- cubic Na2SrGe (space group Fm-3m, cubic), (100) facet: r2SCAN workfunction 2.10 eV